First-principles data

Ga2Ir2Y in I4/mmm; DFT (r2SCAN); resistivity–mean free path product along the worst axis: 11.4 ×10⁻¹⁶ Ω m²
YBa2O4 in I4/mmm; DFT (r2SCAN); resistivity–mean free path product along the worst axis: 47.3 ×10⁻¹⁶ Ω m²; transport spin polarization Pt: -100 %
Ag6Ca2Ba in P6/mmm; DFT (r2SCAN); resistivity–mean free path product along the worst axis: 25.1 ×10⁻¹⁶ Ω m²
Al4Ni3Mn in P4/mmm; DFT (r2SCAN); resistivity–mean free path product along the worst axis: 15.9 ×10⁻¹⁶ Ω m²